We ran GGA-PBEsol on CrCu5 (P4/mmm) (remark: not the ground state; doubtful; without LO-TO splitting) and found that its highest phonon wavenumber at q = 0 (without LO–TO splitting) is 282 cm^-1.
We ran PET-MAD-S 1.6 (machine-learned potential) on Mg2PtCu (Fm-3m) (remark: without LO-TO splitting) and found that its highest phonon wavenumber at q = 0 (without LO–TO splitting) is 302 cm^-1.